Calculated properties

Crystal & Symmetry & System & Functional & Remark & Result \\
\hline
Al₃Ti & I4/mmm, no. 139 & D0₂₂-type, tensile strain along [001] with all other stress components relaxed & PBEsol & - & true tensile stress (at 15% tensile strain) 22.1 GPa; true tensile stress (at 17.5% tensile strain) 23.8 GPa; true tensile stress (at 20% tensile strain) 25.1 GPa \\
GaN(101̄0) with coadsorbed NH₂ and H, one on each first-layer Ga and N atom, respectively & - & O atom (in O2; bonded to O, and to Ga of the surface; accepting an H bond from N) of reacted O3 (split into H2NO (with NH2 from the slab, with no bond to the surface) and O2 (on Ga)), areal coverage of 1.01 per square nanometer & r2SCAN ΔSCF on r2SCAN+rVV10 geometries & not checked against measurements; other products may be lower & core-level O 1s binding-energy shift (relative to O bonded to O in gaseous O3) -5.60 eV; initial-state part of the O 1s shift (relative to O bonded to O in gaseous O3) -2.75 eV; final-state (screening) part of the O 1s shift (relative to O bonded to O in gaseous O3) -2.85 eV \\
the aqueous equilibrium [Ta(H3SiO4)2(OH)3(H2O)] ⇌ [Ta(H3SiO4)2(OH)4]⁻ + H⁺ & - & ligand, in any protonation state: silicate & r2SCAN-D4/SMD//B3LYP-D4 with 12 explicit outer waters & the same calculation in ωB97M-V/SMD missed its lab check; the method's mean absolute error on like measurements is 2.6 log units & pKa at 25 °C 0.0 \\
α-cristobalite SiO₂(101) surface carrying 4.9 Si-H per nm² & - & surface Si atom (bonded to 3 O, and to O of the adsorbate; 0.5 Å below the adsorbate-free surface's top heavy atom) beside reacted acetylacetone (enol) (turned into C5H9O2 (with H from the slab, on Si)), areal coverage of 0.61 per square nanometer & PBEsol ΔSCF on r2SCAN+rVV10 geometries & its lab check passed, but had no case like this; other products may be lower & core-level Si 2p3/2 binding energy (from the vacuum level of the adsorbate-free surface, calibrated to one measured line) 107.95 eV; core-level Si 2p3/2 binding-energy shift (relative to the substrate's own line) -0.19 eV \\
adsorbate-free AlN(101̄0) & - & reaction SiH2Cl2(g) → SiH2Cl* + Cl* (dissociative adsorption; SiH2Cl goes to the N atom and Cl to the Al atom) at two bonded surface atoms (bare Al and bare N), simulation box cross-sectional area: 1.23 nm2 & r2SCAN+rVV10 & its k-points omit Γ, so the gap may be too wide & calculated gap of the thin slab with its surface states (before the step) 3.42 eV \\
single magnesium atom on the (110) face of rhodium & - & - & r2SCAN+rVV10 & this method missed its lab check on barriers; the slab's magnetism may be an artefact & hopping diffusion barrier in the easiest direction 0.199 eV; hopping diffusion barrier in the second easiest direction 1.139 eV; barrier for exchange with a surface atom 0.718 eV \\
the reaction Ta(NH)Br3* + H* → Ta(NH)Br2* + HBr* on N-terminated ε-TaN(10-11) & - & - & RPBE//rev-vdW-DF2 & the path's real top is probably higher; only an estimate, as no saddle converged & activation barrier from the separately adsorbed reactants 1.37 eV \\
amorphous GeS2 & - & reaction Ge-S + NH3 → Ge-NH2 + H-S of one molecule with one Ge-S bond, at one 2.42 Å bond picked for a low product, with the attacked Ge bonded to 2 S, and the leaving S to 2 Ge at an angle of 89° to the bond & r2SCAN+rVV10 & a learned potential made the glass & calculated gap of the cell at Γ (before the molecule comes) 1.73 eV; calculated gap of the cell at Γ (with the molecule beside it, before it reacts) 1.78 eV \\
amorphous gallium zinc oxide with an atomic Ga:Zn ratio of 5:1 & - & O atom (neighbours Ga at 1.83 Å (which has 4 O), Ga at 1.92 Å (5 O), Ga at 2.05 Å (5 O)), melt-quench model no. 6, without defects & LAK ΔSCF on r2SCAN geometries & not checked against measurements; a learned potential made the glass & core-level O 1s binding-energy shift (relative to its element's mean in the defect-free film) -0.09 eV \\
bare Mo(110) slab & - & N atom (in C8H24N4Ta; bonded to 2 C and Ta; one of 2 alike) of reacted Ta(NMe2)5 (split into C8H24N4Ta (on Mo) and C2H6N (on Mo)), areal coverage of 0.89 per square nanometer & RPBE ΔSCF on r2SCAN+rVV10 geometries & not checked against measurements; other products may be lower; the hole is probably overscreened in this small cell; a charge-transfer final state, so the main line may lie higher & core-level N 1s binding-energy shift (relative to N bonded to 2 C and Ta in gaseous Ta(NMe2)5, a mean over 5 such atoms, after adding the adsorbate-free surface's work function) -0.32 eV \\
slab of Si₀.₅Ge₀.₅(100)-(2×1) with one Cl at each end of every surface dimer & - & one impact of a neutral 35 eV Ar atom, normally incident, offset 0.1 Å from the centre of the widest interatomic gap at the top, straight-line path 1.85 Å from one Ge 1.2 Å below the top and 0.23 Å from a second Ge 2.5 Å below the top, T_s = 0 K, depth positive into the host from its highest atom, negative above & r2SCAN molecular dynamics & one trajectory, not a mean & distance from the projectile to its nearest atom (at 31.3 fs) 2.67 Å; distance from the projectile to its nearest atom (at 36.4 fs) 2.29 Å; distance from the projectile to its nearest atom (at 48.8 fs) 1.46 Å; distance from the projectile to its nearest atom (at 51.6 fs) 1.52 Å; distance from the projectile to its nearest atom (at 108.8 fs) 3.05 Å; distance from the projectile to its nearest atom (at 180.2 fs) 3.18 Å \\
CH₃CHO_ads → CH₃CO_ads + H_ads on aluminum-terminated NiAl(100) & - & - & rev-vdW-DF2 & this method missed its lab check & activation barrier from the adsorbed reactant 0.60 eV; energy of the transition state relative to the gas-phase reactant -1.87 eV \\